Calculated properties

PtTe2 (platinum telluride) [P-3m1, #164], (0001) biaxial strain, ε = +1% by HSE06 (remark: doubtful) -> mean Fermi velocity 5.609 10⁵ m/s
CuBiSb [I4mm], on the lattice of CuInSb by r²SCAN+SOC (remark: doubtful) -> mean Fermi velocity 8.523 10⁵ m/s